Simulation summary

non-crystalline La2Si2O7, reaction La-O + HF → La-F + H-O of one molecule with one La-O bond, at one 2.51 Å bond picked as typical, with the attacked La bonded to 7 O, and the leaving O to 1 Si and 2 La at angles of 97° and 136° to the bond, before the molecule comes | r²SCAN+rVV10 (remark: a learned potential made the glass) | atoms-in-molecules (AIM) charge on the La undergoing attack 2.21 e | Bader charge on the leaving O atom -1.54 e
non-crystalline LaAlO3, reaction La-O + NH3 → La-NH2 + H-O of one molecule with one La-O bond, at one 2.79 Å bond picked for a low transition state, with the attacked La bonded to 6 O, and the leaving O to 4 La at angles of 87°, 127° and 130° to the bond, before the molecule comes | r²SCAN+rVV10 (remark: a learned potential made the glass) | atoms-in-molecules (AIM) charge on the La undergoing attack 2.12 e | Bader charge on the leaving O atom -1.36 e
non-crystalline La2O3, reaction La-O + HF → La-F + H-O of one molecule with one La-O bond, at one 2.39 Å bond picked for a low transition state and for a low product, with the attacked La bonded to 6 O, and the leaving O to 3 La at angles of 105° and 106° to the bond, before the molecule comes | r²SCAN+rVV10 (remark: a learned potential made the glass) | atoms-in-molecules (AIM) charge on the La undergoing attack 2.10 e | Bader charge on the leaving O atom -1.36 e